First-principles data

SiO2 in Pmma by r²SCAN => ΔE_hull 20 meV per atom, cohesive energy Ec 6.45 eV atom⁻¹, calculated density 1.89 g/cm³ [experimental value: SiO2 (phase not stated): cohesive energy 433 kcal/mol, density 2.65 g/cm³ (crystalline)]
YAsS in I4/mmm, No. 139 by r²SCAN => single-crystal elastic constant C11 187 GPa, single-crystal elastic constant C12 65.8 GPa, single-crystal elastic constant C13 39.7 GPa, single-crystal elastic constant C33 171 GPa, single-crystal elastic constant C44 45.1 GPa, single-crystal elastic constant C66 90.0 GPa
CsLiNpO3 in Cmcm, No. 63 by r²SCAN shifted to the HSE06 gap => refractive index at 589 nm for light polarized along a 2.23, n (E ∥ b, λ = 589 nm) 1.83, refractive index along the c axis at 589 nm 1.97
CaPd2Sb2 in P4/nmm, No. 129 by r²SCAN => ε″ (interband, 0.5 eV) 89, ε″ (interband, 0.75 eV) 46, ε″ (interband, 1 eV) 29, ε″ (interband, 1.25 eV) 24, ε″ (interband, 1.5 eV) 14, ε″ (interband, 2 eV) 7.1
LaRh2PtB in P4/mmm, No. 123 by r²SCAN => occupation n_5d per La atom 2.1, DOS-weighted average of E − EF over occupied La 5d states -3.61 eV, occupation n_4f per La atom 0.2, DOS-weighted average of E − EF over occupied La 4f states -2.87 eV, occupation n_4d per Rh atom 8.3, DOS-weighted average of E − EF over occupied Rh 4d states -2.84 eV
SrCa2Si3O9 in P-1, No. 2 by r²SCAN shifted to the HSE06 gap => lowest photon energy with direct absorption coefficient α_dir ≥ 1 μm⁻¹ 7.24 eV, theoretical energy difference ΔE (absorption onset minus band gap) 0.78 eV, lowest photon energy with direct absorption coefficient α_dir ≥ 10 μm⁻¹ 8.22 eV, direct contribution to the absorption coefficient at 589 nm 0.00 per μm, ideal solar cell efficiency for a 0.5 μm thick absorber with direct absorption only 0.0 %
Hf4MnIn in C2/c, No. 15 by r²SCAN => theoretical bandgap 0.00 eV
BiMoS in C2/m, No. 12 by r²SCAN+rVV10 (remark: metallic, and in good metals electrons carry most of the heat) => bulk modulus divided by modulus of rigidity 1.62, longitudinal sound velocity vL 3.63 km s⁻¹, shear sound velocity 2.11 km s⁻¹, mean acoustic wave velocity 2.34 km s⁻¹, Debye temperature (ΘD) 249 K, minimum phonon thermal conductivity 0.56 W m-1 K-1
La2NiAu in Pmn21 by r²SCAN => formation energy -0.55 eV atom⁻¹
AgMg5Se6 in C2/m, No. 12 by r²SCAN => ε″ (interband, 0.5 eV) 13, ε″ (interband, 0.75 eV) 4.9, ε″ (interband, 1 eV) 5.4, ε″ (interband, 1.25 eV) 5.1, ε″ (interband, 1.5 eV) 2.3, ε″ (interband, 2 eV) 0.80
Ac2TeS2 in P-3m1, No. 164 by r²SCAN+rVV10 => electron effective mass in the ab plane 0.57 m₀, effective electron mass in the c direction 0.71 m₀
Sr3Bi2O in Cmcm, No. 63 by r²SCAN+rVV10 => Sr–O nearest-neighbor distance 2.31 Å, Sr–Bi nearest-neighbor distance 3.48 Å
C10H9ClN2O6 in P-1 by r²SCAN+rVV10 => valence-band separation Ev1 − Ev2 0.01 eV
CaPaF6 in Fm-3m by r²SCAN => μ_0M_s 0.066 T
CsPuHBr6 in P1, No. 1 by r²SCAN+rVV10 shifted to the HSE06 gap => theoretical energy difference ΔE (absorption onset minus band gap) 0.06 eV, lowest photon energy with direct absorption coefficient α_dir ≥ 10 μm⁻¹ 3.93 eV, direct contribution to the absorption coefficient at 589 nm 1.5 per μm, ideal solar cell efficiency for a 0.5 μm thick absorber with direct absorption only 18.6 %
LaPt2P2 in I4/mmm, No. 139 by r²SCAN => CIE 1976 lightness 74, a* value 0.00, CIE b* 1, CIELAB chroma C* 1
BaPtRhO6 in P312 by r²SCAN => maximum spin moment within an atomic sphere 0.90 μ_B
NaLi2Bi3S6 in C2/m, No. 12 by r²SCAN shifted to the HSE06 gap+SOC => n at 589 nm along the indicatrix axis 38° from the crystallographic c axis 3.48, 589 nm refractive index along an indicatrix axis inclined at 51° to a 4.04, n (E ∥ b, λ = 589 nm) 4.10
V4MnRh5 in P4/mmm, No. 123 by r²SCAN => average atomic basin volume of vanadium from Bader analysis 9.7 Å³, average atomic basin volume of manganese from Bader analysis 11.2 Å³, average atomic basin volume of rhodium from Bader analysis 17.4 Å³
Na5TaO5 in C2/c, No. 15 by r²SCAN => occupation n_5d per Ta atom 2.5, occupied Ta 5d band centre relative to the VBM -3.03 eV, occupation n_2p per O atom 5.1, occupied O 2p band centre relative to the VBM -1.65 eV
SrMg4Ge2 in P42/mnm by r²SCAN => average QTAIM charge of Sr 1.36 e, average QTAIM charge of Ge -2.97 e
FeIr3Al4 in P4/mmm, No. 123 by r²SCAN => mean atomic volume 12.9 Å^3/atom
NiPd2Cu in P4/mmm, No. 123 by r²SCAN => ε″ (interband, 3 eV) 11, ε″ (interband, 5 eV) 5.8
Sc3Rh2Sn in P4/mmm, No. 123 by r²SCAN => average atomic basin volume of scandium from Bader analysis 11.1 Å³, average atomic basin volume of rhodium from Bader analysis 24.1 Å³, average atomic basin volume of tin from Bader analysis 30.6 Å³